Computed values

Calculations on the (10-10) surface of Mg3Y2Au4 (P-3m1) (8.2 Å film) with r2SCAN+SOC (remark: doubtful: it includes the strain energy of another functional's geometry) yield a surface energy of 1.08 J/m2. Calculations on the filled beta-Mn-type Mo3Pd2N (001) surface (5.1-Å-thick slab) with DFT (r2SCAN) yield a surface energy of 2.78 J/m2. With hybrid DFT (HSE06), we obtain for the (110) surface of Cs4KAu5 (P4/mmm) (11.7 Å film) (remark: doubtful: it includes the strain energy of another functional's geometry) a surface energy of 0.14 J/m2. With DFT-LDA, we obtain for the (11-20) surface of V4GaGeC2 (P-6m2) (4.4 Å film) (remark: doubtful: it includes the strain energy of another functional's geometry) a surface energy of 2.86 J/m2. With MEAM (force field), we obtain for the (110) surface of CoPt3 (Pmmm) (4.4 Å film) a surface energy of 1.75 J/m2. With optB88-vdW, we obtain for the Sc2SbSe (001) surface (Pnma) (6.7-Å-thick slab) (remark: doubtful: it includes the strain energy of another functional's geometry) a surface energy of 1.38 J/m2. With PBEsol+D3(BJ), we obtain for the (100) surface of SrCa2Zn2 (Cmmm) (6.6 Å film) (remark: doubtful: it includes the strain energy of another functional's geometry) a surface energy of 0.84 J/m2. With hybrid DFT (HSE06), we obtain for the Cs2BiF6 (111) surface (Fm-3m) (10.7-Å-thick slab) (remark: doubtful: it includes the strain energy of another functional's geometry) a surface energy of 0.04 J/m2. Calculations on the Al3PAsSb (100) surface (C2221) (8.7-Å-thick slab) with r2SCAN+D3(BJ) (remark: doubtful: it includes the strain energy of another functional's geometry) yield a surface energy of 1.36 J/m2. With SG4, we obtain for the In2GeSTe2 (110) surface (I4mm) (8.9-Å-thick slab) (remark: doubtful: it includes the strain energy of another functional's geometry) a surface energy of 0.22 J/m2. With vdW-DF2, we obtain for the MgCdZn2Te4 (11-20) surface (P3m1) (11.0-Å-thick slab) (remark: doubtful: it includes the strain energy of another functional's geometry) a surface energy of 0.24 J/m2. Calculations on the WTiO4 (001) surface (P21) (15.2-Å-thick slab) with DFT (r2SCAN) yield a surface energy of 1.59 J/m2. Calculations on the (010) surface of BaAg2VS4 (I222) (7.0 Å film) with PET-OMat-S (machine-learned potential) yield a surface energy of 0.18 J/m2. With PET-OMat-S (machine-learned potential), we obtain for the (100) surface of ErMn2Si2 (I4/mmm) (7.7 Å film) a surface energy of 1.98 J/m2. Calculations on the (110) surface of TiNbV (P4/nmm) (6.7 Å film) with SCAN+rVV10 (remark: doubtful: it includes the strain energy of another functional's geometry) yield a surface energy of 2.38 J/m2. With DFT (PBEsol), we obtain for the (100) surface of Ca3HfZr2N6 (C2/m) (21.1 Å film) a surface energy of 1.06 J/m2. Calculations on the Ta4Mo (0001) surface (R-3m) (14.1-Å-thick slab) with DFT-LDA (remark: doubtful: it includes the strain energy of another functional's geometry) yield a surface energy of 3.51 J/m2. Calculations on the (10-10) surface of Al2GaB3N6 (P31m) (4.3 Å film) with DFT (PBEsol) yield a surface energy of 1.56 J/m2. Calculations on the B1 ScSe (110) surface (21.0-Å-thick slab) with DFT (PBEsol) yield a surface energy of 0.92 J/m2. Calculations on the (10-10) surface of AuCrTe2 (R-3m) (10.3 Å film) with DFT (PBEsol) yield a surface energy of 0.52 J/m2. With DFT (r2SCAN), we obtain for the BaPt4Al4 (100) surface (I4/m) (8.7-Å-thick slab) a surface energy of 1.30 J/m2. With DFT (PBEsol), we obtain for the SrCa2Au3 (110) surface (P4/mmm) (12.9-Å-thick slab) a surface energy of 0.68 J/m2. With HISS, we obtain for the AgCuAl4 (11-20) surface (P3m1) (8.5-Å-thick slab) (remark: doubtful: it includes the strain energy of another functional's geometry) a surface energy of 1.07 J/m2. With MACE-MPA-0 (machine-learned potential), we obtain for the GaAlN2 (100) surface (Pca21) (8.2-Å-thick slab) a surface energy of 1.74 J/m2. With DFT (PBEsol), we obtain for the Hf6AlAs2 (10-10) surface (P-62m) (6.3-Å-thick slab) a surface energy of 1.92 J/m2. With hybrid DFT (HSE06), we obtain for the (100) surface of ZrTi3V2C6 (C2/m) (13.7 Å film) (remark: doubtful: it includes the strain energy of another functional's geometry) a surface energy of 3.64 J/m2. Calculations on the (010) surface of CaYO2Cl (C2/m) (7.9 Å film) with DFT-LDA (remark: doubtful: it includes the strain energy of another functional's geometry) yield a surface energy of 0.94 J/m2. Calculations on the (11-20) surface of Mo2Ru5 (R-3m) (6.7 Å film) with DFT-LDA (remark: doubtful: it includes the strain energy of another functional's geometry) yield a surface energy of 3.30 J/m2. Calculations on the MgSn5Te6 (010) surface (C2/m) (13.2-Å-thick slab) with vdW-DF3-opt1 (remark: doubtful: it includes the strain energy of another functional's geometry) yield a surface energy of 0.43 J/m2. With DFT (PBEsol), we obtain for the SrN (001) surface (C2/m) (13.3-Å-thick slab) a surface energy of 0.56 J/m2. With HISS+SOC, we obtain for the BiF3 (110) surface (Cmcm) (13.7-Å-thick slab) (remark: doubtful: it includes the strain energy of another functional's geometry) a surface energy of 0.13 J/m2. Calculations on the GaAl2AsSb2 (010) surface (Cm) (4.2-Å-thick slab) with PET-OMat-S (machine-learned potential) yield a surface energy of 0.45 J/m2.